DFT results

compound & symmetry & system & method & result \\
\hline
nickel silicide Ni$_5$Si & - & slab cut parallel to the (010) plane, about 11 Å thick, with Co for the outermost Ni & GGA-PBEsol & average nearest-neighbor distance 2.379 Å; distance between the outermost atomic planes 9.585 Å; d$_{NN}$ between a substituted site and the rest of the film 2.336 Å \\
O3-NaTiS$_2$ & R$\bar{3}$m, #166 & (11$\bar{2}$0)-oriented surface, 10.4 Å film & r²SCAN & average nearest-neighbor distance 2.487 Å; film thickness measured between the outermost atomic centers 9.274 Å; min. internuclear distance 2.318 Å \\
potassium aluminum fluoride K$_2$AlF$_6$ & - & slab cut parallel to the (10$\bar{1}$0) plane, about 10 Å thick (on the ordered crystal's own axes), with Cs for the outermost K & GGA-PBEsol & average nearest-neighbor distance 2.029 Å; distance between the outermost atomic planes 8.567 Å; d$_{NN}$ between a substituted site and the rest of the film 2.860 Å \\
scandium molybdenum carbide ScMoC$_2$ & P6$_3$/mmc, #194 & (11$\bar{2}$0)-oriented surface, 7.8 Å film & r²SCAN & average nearest-neighbor distance 2.015 Å; film thickness measured between the outermost atomic centers 6.288 Å; min. internuclear distance 1.524 Å \\
FePd$_5$ intermetallic & Cmmm, #65 & (010)-oriented surface, 5.7 Å film & GGA-PBEsol & average nearest-neighbor distance 2.649 Å; film thickness measured between the outermost atomic centers 3.670 Å; min. internuclear distance 2.645 Å \\
La2Ni2In & P4/mbm & (100) surface, 3.8 Å film & r²SCAN & average nearest-neighbor distance 2.519 Å; film thickness measured between the outermost atomic centers 3.023 Å; min. internuclear distance 2.445 Å \\
Rh3Co7 & Amm2 & (110) surface, 7.8 Å film & r²SCAN & average nearest-neighbor distance 2.409 Å; film thickness measured between the outermost atomic centers 7.330 Å; min. internuclear distance 2.297 Å \\
Pb2CdSeTe2 & C2/m & (100) surface, 13.0 Å film & HSE & average nearest-neighbor distance 2.880 Å; film thickness measured between the outermost atomic centers 12.46 Å; min. internuclear distance 2.652 Å \\
In$_2$Ga$_3$P$_4$As & Cm, #8 & (010)-oriented surface, 6.0 Å film & HSE & average nearest-neighbor distance 2.398 Å; film thickness measured between the outermost atomic centers 4.695 Å; min. internuclear distance 2.323 Å \\
BeCN$_2$ & I$\bar{4}$2d, #122 & (110)-oriented surface, 10.9 Å film & HSE & average nearest-neighbor distance 1.327 Å; film thickness measured between the outermost atomic centers 9.342 Å; min. internuclear distance 1.175 Å \\
Ca2Au2Zn & - & (100) film, about 11 Å thick (on the ordered crystal's own axes), with Ba for the outermost Ca & GGA-PBEsol & average nearest-neighbor distance 2.816 Å; distance between the outermost atomic planes 10.61 Å; d$_{NN}$ between a substituted site and the rest of the film 3.193 Å \\
rubidium lithium rhodium bromide Rb$_2$LiRhBr$_6$ & P$\bar{3}$m1, #164 & (10$\bar{1}$0)-oriented surface, 18.9 Å film & HSE & average nearest-neighbor distance 2.720 Å; film thickness measured between the outermost atomic centers 16.94 Å; min. internuclear distance 2.492 Å \\